Calculated properties

PET-OMat-S (machine-learned potential) predicts that V<sub>2</sub>Fe<sub>2</sub>PtNi<sub>3</sub> in I4mm has a minimum optical phonon frequency ω<sub>min</sub> at the Γ point (imaginary modes negative) of 114.3 1/cm.
r2SCAN predicts that MgNbFeAl in F-43m has a minimum optical phonon frequency ω<sub>min</sub> at the Γ point (imaginary modes negative) of 196.8 1/cm.